ordered In0.2Al0.8P0.4As0.6 in I-4m2, no. 119 by HSE06 => calculated largest spacing between adjacent energy levels near the Fermi level 1.975 eV, calculated energy of the lowest unoccupied state relative to the highest occupied state 1.975 eV
HfNbInC in P-3m1, no. 164, (11-20) slab, 4.8-Å-thick slab by HSE06 => density of states N(E) averaged over approximately EF ± 0.2 eV 0.513 states/eV per atom
ordered HfAs0.5P0.5 in R-3m, no. 166, (10-10) slab, 6.4-Å-thick slab by LDA (remark: doubtful: it includes the strain energy of another functional's geometry) => specific surface energy 1.72 J/m²
ZrCr2Al4 in I4/mmm, no. 139 by LDA (remark: doubtful: the cells may differ in a second way, such as a distortion that only some of them made, so their differences needn't come from the stated change) => density of states N(E) averaged over approximately EF ± 0.4 eV 0.743 states/eV per atom
Tl2CdSe2 in Pbam, no. 55 by HSE06 => calculated band-gap energy 1.31 eV
Sr2Cu4AsSb3 in P-4m2, neutral Cu vacancy (site 3 of 3), 30-atom cell by r2SCAN => mean radial shift ⟨Δr⟩ of the defect's first neighbours (negative if inward) -0.028 Å, maximum host-atom displacement 0.174 Å
Pt6Ag5 in C2/m, no. 12, (100) slab, 7.4-Å-thick slab by r2SCAN => density of states N(E) averaged over approximately EF ± 0.2 eV 0.869 states/eV per atom
TaNb3Ni16Al4 in P-43m by PBEsol => E_f -0.34 eV atom⁻¹
delta′-NbN in P63/mmc by HSE06 => density of states N(E) averaged over approximately EF ± 0.4 eV 0.142 states/eV per atom
CrCdO6I in P312, no. 149, neutral native chromium interstitial, 27-site supercell by PBEsol (remark: not the ground state) => density of states N(E) averaged over approximately EF ± 0.4 eV 0.251 states/eV per atom, spin polarization near the Fermi level 98.76 %, net spin magnetic moment per cell 9 μB, highest spin magnetic moment among all atomic sites 2.173 μB
Ca3Zn2Ga in P4/mmm, no. 123, (110) slab, 5.1-Å-thick slab by r2SCAN (remark: doubtful) => density of states N(E) averaged over approximately EF ± 0.2 eV 0.646 states/eV per atom
Mg3Nb6O11 in P-3m1, no. 164, rhodium substituting for magnesium (4-fold site), on 1 of 6 sublattice sites by PBEsol => net spin magnetic moment per cell 2.999 μB, highest spin magnetic moment among all atomic sites 1.397 μB
TaNb2C3 in C2/m, no. 12, oxygen substituting for carbon (site 1 of 2), on 1 of 18 sublattice sites by PBEsol => density of states N(E) averaged over approximately EF ± 0.4 eV 0.342 states/eV per atom
MgYPt2 in Fm-3m, no. 225 by PBEsol (remark: without LO-TO splitting) => maximum zone-center phonon frequency (no LO-TO splitting) 245 cm⁻¹
SrYZn2Ga2 in C2/m, no. 12, tantalum substituting for strontium, on 1 of 4 sublattice sites by BEEF-vdW (remark: doubtful: it includes the strain energy of another functional's geometry) => substitution energy 3.26 eV
HfIrAl2 in Cmcm, no. 63, gold substituting for iridium, on 1 of 8 sublattice sites by r2SCAN+rVV10 => density of states N(E) averaged over approximately EF ± 0.4 eV 0.353 states/eV per atom
ordered MgCo2As0.5P1.5 in Amm2, no. 38 by PBEsol+SOC => density of states N(E) averaged over approximately EF ± 0.4 eV 0.600 states/eV per atom, ΔH_mix relative to MgCo2P2 (I4/mmm) and MgCo2As2 (I4/mmm) 10.91 meV atom⁻¹
ScCuOS in P4/nmm, (100) surface, 14.4 Å film by HSE06 (remark: doubtful: the cells may differ in a second way, such as a distortion that only some of them made, so their differences needn't come from the stated change) => EA 2.02 eV
Ga12Al6O2N13As3 in P31m, no. 157, dopant pair: middle by r2SCAN (remark: doubtful: the cells may differ in a second way, such as a distortion that only some of them made, so their differences needn't come from the stated change) => energy change ΔE on forming the pair from isolated defects -1.895 eV
hafnium germanate in C2/c, no. 15, lead substituting for hafnium, on 1 of 4 sublattice sites by PBEsol (remark: doubtful: it relaxed to a cell whose proportions differ from the given one's by over 8%) => substitution energy 8.77 eV
L12 Fe3Ga in Pm-3m, (311) surface, 5.4 Å film by HSE06 => magnetic moment per atom 2.15 Bohr magnetons per atom
PtSi2 in Pnnm, no. 58, (100) slab, 11.3-Å-thick slab by r2SCAN => mean nearest-neighbor separation 2.372 Å, film thickness t from the outermost nuclear positions 10.20 Å, minimum atomic pair distance r_min 2.349 Å
TaW2SnS8, chlorine substituting for sulfur (next to 3 W) in a sheet, on 1 of 32 sublattice sites by r2SCAN+SOC => density of states N(E) averaged over approximately EF ± 0.4 eV 0.250 states/eV per atom
Hf6O in R-3, no. 148 by v2-sregTM => density of states N(E) averaged over approximately EF ± 0.4 eV 0.557 states/eV per atom
CaMg4Ag2 in P42/mnm, no. 136, (001) slab, 6.8-Å-thick slab by r2SCAN-L => work function Φ 3.48 eV
LiBaBi in P4/nmm, no. 129, (100) slab, 14.9-Å-thick slab by r2SCAN => EA 1.84 eV
Hf2NiAl3 in P63/mmc, no. 194 by PBEsol => density of states N(E) averaged over approximately EF ± 0.4 eV 0.830 states/eV per atom
ordered Hf0.25Zr0.25Ti0.5S2 in C2/m, no. 12, two-dimensional (2D) nanosheet, 2 ML by r2SCAN+D3(BJ) => cleaving energy 0.40 J/m²
TiAg2Cu3Al4 in Cm, no. 8, (010) slab, 4.1-Å-thick slab by optPBE-vdW => work function Φ 4.49 eV
Zn6S2Se3Te in P-4m2, no. 115, neutral vacant sulfur site, 24 atoms per supercell, pure elements as reference by r2SCAN+D4+SOC (remark: doubtful: it includes the strain energy of another functional's geometry) => formation enthalpy 3.98 eV
CN in Pnnm, (010) surface, 7.9 Å film by BLYP+D3(BJ) (remark: doubtful) => work function Φ 3.96 eV
Ca2MgZn4Ge3 in P-4m2, no. 115, indium substituting for magnesium, on 1 of 4 sublattice sites by r2SCAN => lattice constant a 4.189 Å, cell parameter along the c axis 11.06 Å, average distance from the dopant site to its 8 nearest neighbors 2.854 Å, relative change in volume per atom 0.799 %